Computed values

formula, symmetry, experiment, functional, remark, ΔHf [eV atom⁻¹]
rhombohedral HfCs₂Br₆, #166, HfCs2Br6 (Fm-3m): formation enthalpy -1793 kJ/mol (298 K), PBEsol, -, -1.84
FeCu3C6N6, P-31m, -, vdW-DF-cx, doubtful: it includes the strain energy of another functional's geometry, 0.34
rhombohedral Al₃In₂As₄Sb, #160, -, LAK, doubtful: it includes the strain energy of another functional's geometry, -0.42
tetragonal Pt₂Zr₂Ca, #139, -, r2SCAN+SOC, -, -0.92
Zr2MnB4, Immm, -, r2SCAN, -, -0.52
cubic PdMgF₆, #225, -, SevenNet-l3i5 (machine-learned potential), -, -2.11
V3Mo2Pd, P4/mmm, -, r2SCAN, -, -0.12
hexagonal MoHfB₄, #191, -, RPA@r2SCAN, -, -0.63
Mo4Se5STe2, P1, -, rVV10, -, -0.52
hexagonal CuIn, #194, -, RPA@r2SCAN, -, 0.03
triclinic GaAlAuPt₃Mg₄, #1, -, PET-OMat-S (machine-learned potential), -, -0.72
orthorhombic Ag₃Ru₅, #38, -, HSE06, -, 0.63
monoclinic Ba₅Sb₂P₂, #9, -, MS-PBEl, -, -1.10
rhombohedral Li₂Si, #166, -, optB88-vdW, -, -0.25
TaCo3, I4/mmm, -, PBEsol, -, -0.18
BaAg2, P6/mmm, -, HSE06, -, -0.28
monoclinic ZrBa₂Li₂S₅, #12, -, r2SCAN, -, -2.04
orthorhombic TiW₄Ta₃, #25, -, HSE06, doubtful: it includes the strain energy of another functional's geometry, 0.10
TeAsCl, P3m1, -, r2SCAN, doubtful: it includes the strain energy of another functional's geometry, -0.36
Ca2HfSe4, I4/mmm, -, r2SCAN, -, -1.69
tetragonal AlPd₂LaMg, #119, -, PET-OMat-S (machine-learned potential), -, -0.74
rhombohedral InScS₃, #161, -, BLYP, -, -1.35
tetragonal MoTi₃Si₂, #123, -, r2SCAN+rVV10, doubtful: it includes the strain energy of another functional's geometry, -0.48
cubic Co₃VTe₄, #215, -, LDA, -, -0.09